Simulation summary

compound & theory & remark & thermodynamic energy threshold E_thr at 0 K [eV] \\
\hline
the gas-phase dissociative electron attachment e⁻ + GeO(OH) → Ge(OH)⁻ + O & ωB97M-V//ωB97X-D3(BJ) & not checked against measurements & 3.50 \\
dissociative (e,2e) reaction of gas-phase CFBr3 leading to neutral CFBr2 and the Br⁺ ion & B2GP-PLYP-D3(BJ)//ωB97X-D3(BJ) & this method's mean absolute error is over its lab check's limit & 14.12 \\